{"formula": "Ba4ORbSb3", "sg": "I4/mcm, tetragonal", "xc": "r2SCAN+rVV10", "formation energy [eV per atom]": -1.57}
{"formula": "C3Sc2W2", "sg": "C2/m, monoclinic", "xc": "r2SCAN meta-GGA", "formation energy [eV per atom]": -0.45}
{"formula": "La5Se7", "sg": "C2/m", "xc": "r2SCAN+rVV10", "formation energy [eV per atom]": -2.31}
{"formula": "AmBa2CoCu2O7", "sg": "Pmmm, orthorhombic", "xc": "r2SCAN+U", "formation energy [eV per atom]": -2.09}
{"formula": "Hg2P2Se6", "sg": "C2/c, monoclinic", "xc": "r2SCAN+rVV10", "formation energy [eV per atom]": -0.19}
{"formula": "Au2HfZn", "sg": "P63/mmc, hexagonal", "xc": "r2SCAN meta-GGA", "formation energy [eV per atom]": -0.44}
{"formula": "Rh2CoGa", "sg": "Fm-3m", "xc": "r2SCAN meta-GGA", "formation energy [eV per atom]": -0.37}
{"formula": "NiO4VZn", "sg": "Imma, orthorhombic", "xc": "r2SCAN+U", "formation energy [eV per atom]": -1.93}